DFT results

1. ordered In0.5Al0.5S [C2/c], in the InAlSe2 lattice: HSE12 calculated Eg (direct) 1.870 eV
2. Sr2TiSnO6 [C2/m]: DD-r²SCANH calculated Eg (direct) 5.659 eV
3. 2H delafossite silver aluminum oxide: PBE0 calculated Eg (direct) 4.936 eV
4. SnSb2Te4 [R-3m], under biaxial strain of +1.2% in the (0001) plane: HISS calculated Eg (direct) 0.567 eV